crystal, theory, remark, result
WS₂ grown at 675 °C (anion share 0.7) with Nb at a doping level of 10^20.6 cm⁻³, our DFT code (r²SCAN), -, log₁₀ of the free-hole density nh in cm⁻³ 20.60; chemical potential excess over saturation 0.0604 eV
"Si, doped with 10^19.43 cm⁻³ Ga, grown at 1100 °C", "HSE with exchange set by host (25% Si, 33% Ge)", -, log₁₀ of the free-hole density nh in cm⁻³ 19.43; log₁₀ of the concentration of compensating charges in cm⁻³ 12.32; log₁₀ of the solute saturation concentration in cm⁻³ 19.90; chemical potential excess over saturation -0.238 eV
Be-doped cubic BN (10^19.25 cm⁻³) grown at 1700 °C with an anion share of 1, our DFT code (r²SCAN), -, log₁₀ of the free-hole density nh in cm⁻³ 18.63; chemical potential excess over saturation -0.433 eV
"BP with 40% BAs, doped with 10^16.8 cm⁻³ Ge, grown at 850 °C with anion share 0 and 10^−3 bar of hydrogen, annealed at 575 °C", HSE06 (33% exact exchange in cubic BN) defect energies in mass action, -, log₁₀ of the free-hole density nh in cm⁻³ 16.70; log₁₀ of the solute saturation concentration in cm⁻³ 17.35; chemical potential excess over saturation -0.197 eV
GaAs grown at 900 °C (anion share 1) with Be at a doping level of 10^19.5 cm⁻³, our DFT code (r²SCAN), -, log₁₀ of the free-hole density nh in cm⁻³ 19.49; log₁₀ of the concentration of compensating charges in cm⁻³ 17.58; chemical potential excess over saturation -0.345 eV
"BP, doped with 10^20.03 cm⁻³ Be, grown at 1100 °C with anion share 0.5", VASP (PBEsol), -, log₁₀ of the free-hole density nh in cm⁻³ 20.03; acceptor level EA 0.0710 eV; log₁₀ of the solute saturation concentration in cm⁻³ 19.55; chemical potential excess over saturation 0.255 eV
boron-doped silicon grown at 1200 °C with a dopant concentration of 10^19.84 cm⁻³, VASP (PBEsol), -, log₁₀ of the free-hole density nh in cm⁻³ 19.84; log₁₀ of the solute saturation concentration in cm⁻³ 20.22; chemical potential excess over saturation -0.142 eV
ZnTe grown at 1000 °C (anion share 0) with P at a doping level of 10^18 cm⁻³, VASP (PBEsol with hybrid band edges), -, log₁₀ of the free-hole density nh in cm⁻³ 17.86; acceptor level EA 0.0447 eV; log₁₀ of the solute saturation concentration in cm⁻³ 19.54; chemical potential excess over saturation -0.752 eV
aluminum-doped silicon grown at 1000 °C with a dopant concentration of 10^19 cm⁻³, our DFT code (r²SCAN), -, log₁₀ of the free-hole density nh in cm⁻³ 19.00; acceptor level EA 0.0334 eV; chemical potential excess over saturation -0.171 eV
"WSe2, doped with 10^18.9 cm⁻³ As, grown at 1025 °C with anion share 0.25", HSE06 defect energies with mass action, -, log₁₀ of the free-hole density nh in cm⁻³ 17.94; chemical potential excess over saturation -0.355 eV
MoSe₂ grown at 800 °C (anion share 0.6) with Nb at a doping level of 10^20.7 cm⁻³, our DFT code (r²SCAN), -, log₁₀ of the free-hole density nh in cm⁻³ 20.70; acceptor level EA 0.0840 eV; log₁₀ of the solute saturation concentration in cm⁻³ 20.76; chemical potential excess over saturation -0.0330 eV
"aluminum-doped 4H-SiC with a doping concentration of 10^17.8 cm⁻³, annealed at 1200 °C after growth at 1450 °C, an anion share of 1 and a hydrogen pressure of 10^−1 bar", VASP (PBEsol with hybrid band edges), "hydrogen from H2 or its compound with the anion, whichever gives it the lower chemical potential", log₁₀ of the free-hole density nh in cm⁻³ 15.75; log₁₀ of the concentration of compensating charges in cm⁻³ 12.65; chemical potential excess over saturation -0.851 eV
GaSb grown at 700 °C (anion share 0) with Si at a doping level of 10^20.38 cm⁻³, VASP (PBEsol), -, log₁₀ of the free-hole density nh in cm⁻³ 20.38; chemical potential excess over saturation -0.0411 eV
"InAs incorporating 47% GaAs and 10^18.5 cadmium atoms per cm³, grown at 600 °C with anion share 0.6 under a hydrogen pressure of 10^−1 bar and subsequently heat-treated at 400 °C", VASP (PBEsol with hybrid band edges), -, log₁₀ of the free-hole density nh in cm⁻³ 18.50; acceptor level EA 0.0219 eV; log₁₀ of the concentration of compensating charges in cm⁻³ 15.05; chemical potential excess over saturation -0.0603 eV
"aluminum-doped 4H-SiC with a doping concentration of 10^18 cm⁻³, grown at 1900 °C and anion share 1", VASP (PBEsol with hybrid band edges), -, log₁₀ of the free-hole density nh in cm⁻³ 15.88; acceptor level EA 0.354 eV; log₁₀ of the concentration of compensating charges in cm⁻³ 14.02; log₁₀ of the solute saturation concentration in cm⁻³ 19.97; chemical potential excess over saturation -1.42 eV
CuBr doped with lithium (10^19.4 cm⁻³) and silver (10^18.4 cm⁻³) and annealed at 200 °C following growth at 200 °C in 10^−3 bar of hydrogen with anion share 1, VASP (PBEsol with hybrid band edges), "hydrogen from H2 or its compound with the anion, whichever gives it the lower chemical potential", log₁₀ of the free-hole density nh in cm⁻³ 15.55; log₁₀ of the concentration of compensating charges in cm⁻³ 19.29; chemical potential excess over saturation -0.241 eV
WSe₂ grown at 1100 °C (anion share 0.6) with Nb at a doping level of 10^19.47 cm⁻³, HSE06 defect energies in mass action, -, log₁₀ of the free-hole density nh in cm⁻³ 18.62; log₁₀ of the solute saturation concentration in cm⁻³ 21.03; chemical potential excess over saturation -0.993 eV
"SnS grown in a hydrogen ambient (10^−2.5 bar, 295 °C, anion share 1) with Na at a doping level of 10^17.6 cm⁻³ and given a post-growth anneal at 275 °C", VASP (PBEsol), "hydrogen from H2 or its compound with the anion, whichever gives it the lower chemical potential", log₁₀ of the free-hole density nh in cm⁻³ 18.92; chemical potential excess over saturation -0.450 eV
"GaSb, doped with 10^20.37 cm⁻³ Zn, grown at 700 °C with anion share 0.8 and 10^−1 bar of hydrogen, annealed at 400 °C", HSE (33% exact exchange) defect energies in mass action, -, log₁₀ of the free-hole density nh in cm⁻³ 20.36; log₁₀ of the solute saturation concentration in cm⁻³ 20.58; chemical potential excess over saturation -0.131 eV
"silicon–germanium with 5% germanium content, grown at 580 °C and doped with gallium to 10^16.1 atoms/cm³", VASP (PBEsol with hybrid band edges), -, log₁₀ of the free-hole density nh in cm⁻³ 16.10; acceptor level EA 0.0413 eV
"Ge with 10% Si, doped with 10^20.07 cm⁻³ Ga, grown at 800 °C", our DFT code (r²SCAN), -, log₁₀ of the free-hole density nh in cm⁻³ 20.07; log₁₀ of the solute saturation concentration in cm⁻³ 20.86; chemical potential excess over saturation -0.541 eV
SnSe grown at 320 °C (anion share 1) with K at a doping level of 10^16 cm⁻³, HSE (33% exact exchange) defect energies in mass action, -, log₁₀ of the free-hole density nh in cm⁻³ 18.06; chemical potential excess over saturation 0.0398 eV
"BAs:Si (25% BP, [Si] = 10^17.5 cm⁻³, growth temperature 900 °C, anion share 0)", our DFT code (r²SCAN), -, log₁₀ of the free-hole density nh in cm⁻³ 17.40; acceptor level EA 0.0530 eV; chemical potential excess over saturation -0.587 eV
"BAs, doped with 10^15.7 cm⁻³ Si, grown at 1600 °C with anion share 1 and 10^−1 bar of hydrogen, annealed at 1000 °C", VASP (PBEsol), -, log₁₀ of the free-hole density nh in cm⁻³ 17.63; acceptor level EA 0.0444 eV; log₁₀ of the concentration of compensating charges in cm⁻³ 14.92; log₁₀ of the solute saturation concentration in cm⁻³ 20.52; chemical potential excess over saturation -2.15 eV